* Ba$_2$MgAs$_2$ (No. 36), C substituting for As, site 4a at 0 0.17 0.71: r2SCAN+rVV10 with HSE06 band edges (0/+) level relative to the valence band maximum 0.05 eV, (0/+) level's depth below the conduction band minimum 1.41 eV, (-/0) level relative to the valence band maximum 0.87 eV, (-/0) level's depth below the conduction band minimum 0.59 eV
* magnesium scandium sulfide thiospinel, Al substituting for Mg, in the growth that favours it most: r2SCAN with HSE06 band edges energy of formation for net charge +1 with the electron chemical potential at the VBM -2.10 eV, energy of formation for net charge 0 with the electron chemical potential at the VBM 0.49 eV
* MgSn$_2$O$_3$ (No. 62), native O interstitial: r2SCAN with HSE06 band edges (remark: further charges may be stable) (2-/0) level relative to the valence band maximum 1.21 eV, (2-/0) level's depth below the conduction band minimum 0.42 eV
* dichromium nitride (Cr$_2$N) (No. 162), (0001) facet, terminated by N over 2 Cr: DFT-r2SCAN work function Φ 5.09 eV; vs experimental value: Cr2N (P-31m): work function = 3.45 eV (film, 298 K, ion-plasma coating on steel, glow-discharge cleaned, contact potential difference)
* Ti$_x$Ta$_{1-x}$Fe$_2$ (x = 0.25) (No. 194), chemically disordered alloy: DFT-r2SCAN mean abs. μ$_{spin}$ in Ta spheres 0.33 Bohr magnetons, mean abs. μ$_{spin}$ in Ti spheres 0.89 Bohr magnetons, mean abs. μ$_{spin}$ in Fe spheres 2.47 Bohr magnetons
* Li2MgBr4 (Cmmm), Br vacancy, site 4g at 0.26 0 0: r2SCAN with HSE06 band edges (0/+) level relative to the valence band maximum 4.48 eV, (0/+) level's depth below the conduction band minimum 1.32 eV, (-/0) level relative to the valence band maximum 4.59 eV, (-/0) level's depth below the conduction band minimum 1.22 eV
* Ba$_2$Ta$_6$O$_{15}$(TeO$_3$)$_2$(001) (No. 12), terminated by half a layer of O over Ba: DFT-r2SCAN energy of occupied surface states above the valence band maximum 0.12 eV, mean in-plane tensile surface stress -0.7 N/m
* double perovskite Ba2MnMoO6 (Fm-3m), (100) surface, ending in MnMoO4 over O, from the bulk band edges: r2SCAN+U ionization potential 5.54 eV
* double perovskite La2ZnIrO6(010) slab, terminated by 2 O over La, from the bulk band edges: DFT-HSE06 ionization potential 5.54 eV
* CaP$_{15}$ (No. 2): r2SCAN+rVV10 layer exfoliation energy 25.3 meV/Å², exfoliation energy E$_{exf}$ 47 meV atom⁻¹, N(E$_F$) of the monolayer 0.33 per eV per atom, single-layer work function Φ 4.12 eV, monolayer thickness excluding van der Waals radii 9.71 Å
* hexagonal zinc indium sulfide(0001) (No. 164), terminated by S over In: r2SCAN+rVV10 surface energy γ 0.13 J/m^2
* alpha-gallium nitride, complex of H at an interstitial site and a N monovacancy: DFT-r2SCAN binding energy of the complex (positive if bound) for $\mathrm{V_{N}}^{+}$ + $\mathrm{H_{i}}^{-}$ ⇌ ($\mathrm{V_{N}}$-$\mathrm{H_{i}}$)$^{0}$ 1.94 eV
* Ag$_2$Al$_2$TeS$_3$(110) (No. 5), terminated by Te over Al, from the bulk band edges: DFT-r2SCAN ionization potential 6.04 eV
* hexagonal Al$_4$SiC$_4$, self-trapped hole (STH): DFT-r2SCAN (remark: no self-trapped carrier was found) trapping energy 0.00 eV
* Sr$_2$GaNbO$_6$ (No. 87), Sr monovacancy: r2SCAN with HSE06 band edges (remark: further charges may be stable) ZPL energy for electron capture by the -1 charge state 4.14 eV, reorganisation energy λ for electron capture by a centre of charge -1 1.18 eV, mean phonon energy of the q → q − 1 electron-capture transition with q = -1 53 meV, HR factor S, lower limit (e⁻ capture, charge state -1) 22.0, classical barrier for nonradiative electron capture in the -1 charge state 1.86 eV, peak emission energy E$_{em}$ for electron capture at charge -1 (if radiative) 2.96 eV
* cubic Sc2O3 (Ia-3), N on O's site next to a vacancy of O: DFT-r2SCAN minimum computed energy of the pair at 3.64 Å relative to the pair at its shortest separation (total charge +1) 0.37 eV, minimum computed energy of the pair at 3.99 Å relative to the pair at its shortest separation (total charge +1) 0.25 eV, minimum computed energy of the pair at 4.2 Å relative to the pair at its shortest separation (total charge +1) 0.23 eV, minimum computed energy of the pair at 4.24 Å relative to the pair at its shortest separation (total charge +1) 0.18 eV, minimum computed energy of the pair at 4.34 Å relative to the pair at its shortest separation (total charge +1) 0.41 eV, minimum computed energy of the pair at 4.48 Å relative to the pair at its shortest separation (total charge +1) 0.48 eV